Calculated properties

| Compound | Space group | Functional | Result |
|---|---|---|---|
| AgAuZn5 | P4/mmm, #123 | DFT (r2SCAN) | PDOS(EF) of silver 4d orbitals per eV per atom of Ag 0.032; PDOS(EF) of gold 5d orbitals per eV per atom of Au 0.046; PDOS(EF) of zinc 3d orbitals per eV per atom of Zn 0.005 |
| HfMnGa2 | P4/mmm, #123 | DFT (r2SCAN) | PDOS(EF) of hafnium 5d orbitals per eV per atom of Hf 0.49; PDOS(EF) of manganese 3d orbitals per eV per atom of Mn 0.58; PDOS(EF) of gallium 4s orbitals per eV per atom of Ga 0.024; PDOS(EF) of gallium 4p orbitals per eV per atom of Ga 0.12 |